DFT results

| compound | space group | case | functional | remark | result |
|---|---|---|---|---|---|
| ordered Ga0.125Al0.875N | Cm | Mo_i, alloy with an ordered atomic arrangement | r2SCAN meta-GGA | the spin is unsure; a lower state may be missing | local magnetic moment on the Mo atom in charge state +3, within its PAW sphere 2.15 μ_B; local magnetic moment on the Mo atom in charge state +2, within its PAW sphere 1.45 μ_B; local magnetic moment on the Mo atom in charge state +1, within its PAW sphere 0.74 μ_B; local magnetic moment on the Mo atom in charge state -1, within its PAW sphere 0.13 μ_B |
| HfO2 (hafnium oxide) | P4_2/nmc | Mo_i | r2SCAN meta-GGA | the spin is unsure; a lower state may be missing; this charge state isn't settled | local magnetic moment on the Mo atom in charge state +5, within its PAW sphere 0.70 μ_B; local magnetic moment on the Mo atom in charge state +3, within its PAW sphere 0.68 μ_B; local magnetic moment on the Mo atom in charge state +1, within its PAW sphere 0.76 μ_B |